According to r2SCAN, W at the coherent twin boundary of a Σ3 (111)[1-10] symmetric tilt bicrystal of fcc Cu (substituted for Cu, areal solute concentration 6.02 atoms/nm²) (remark: the solute's site lies off the boundary plane) has a shortest W-Cu distance of 2.53 Å, a Bader charge of the W solute of 0.58 e and an expansion normal to the boundary, relative to the clean one of 0.20 Å.